Sc2NiIn (P4/mmm) was studied in MACE-MPA-0 (machine-learned potential) (remark: without LO-TO splitting), where its maximum zone-center phonon frequency (no LO-TO splitting) equals 207 cm⁻¹.

Within PBEsol, ScPd4Au3 (I4/mmm) is found to have a V/N of 15.8 Å^3/atom.

Within r2SCAN, RbNaHgF6 (P312) is found to have a ΔHf of -1.88 eV per atom.

A neutral Sc vacancy (6-fold site) in Sc5CSe4 (I4/m) (30-atom cell, from the pure elements) was studied in r2SCAN, where its defect formation energy equals 1.86 eV.

Al2PN (Cm) was studied in r2SCAN (remark: doubtful), where its directional harmonic mean hole mass ⟨1/mh*⟩⁻¹ equals 0.704 m0.

Within HISS, a Ge atom occupying an In lattice site (Ge_In) in Mg2InPN4 (Pmn21) (sublattice concentration 1/8) is found to have a computed widest band gap in the vicinity of the Fermi level of 2.520 eV, a computed E_LUMO − E_HOMO of 1.230 eV, a cell spin magnetic moment of 1 Bohr magnetons and a largest atomic spin magnetic moment of 0.121 Bohr magnetons.

Within r2SCAN, a (010) slab of HfPdSb (Pnma) (4.4 Å thick film) is found to have an average nearest-neighbor distance of 2.752 Å, a z_max − z_min of the slab's atomic positions of 3.171 Å and a shortest nearest-neighbor distance of 2.721 Å.

Within HSE06, TaNbRu (Fmm2) is found to have a shear modulus (VRH average) of 83.38 GPa, a Young's modulus (Voigt–Reuss–Hill average) of 225.1 GPa, a ΔE_mix vs. I4/mmm Ta2Ru and I4/mmm Nb2Ru of -3.971 meV atom⁻¹, a Poisson's ratio (Voigt–Reuss–Hill average) of 0.350, a polycrystalline longitudinal sound velocity of 5.332 km/s and a shear sound speed (polycrystalline) of 2.564 km/s.

An As atom occupying a Ge lattice site (As_Ge) in scheelite-type HfGeO4 (25% As-doped) was studied in r2SCAN, where its cell spin magnetic moment equals 1 Bohr magnetons and its largest atomic spin magnetic moment equals 0.187 Bohr magnetons.

RbZnP (P63/mmc) was studied in HSE06, where its computed VBM–CBM gap equals 1.40 eV.

A (100) slab of CoI2O6 (P21) (10.8 Å thick film) was studied in r²SCAN+rVV10, where its total magnetic moment per atom equals 0.33 Bohr magnetons per atom.

Within r²SCAN+D3(BJ), a Cl atom occupying a Se lattice site (Cl_Se) (site 4 of 4) in VMo2NbSe8 (P-6m2) (sublattice concentration 1/24) is found to have a largest atomic spin magnetic moment of 1.121 Bohr magnetons.